First-principles data

Calculations on the palladium telluride Pd$_{3}$Te$_{4}$ (C2/m, #12) (face: (2 0 -1)) with r2SCAN meta-GGA (remark: on (20−1)) yield a U$_{PZC}$ from r2SCAN of 0.20 V and an EDL capacitance computed with the r2SCAN functional of 12.6 μF/cm².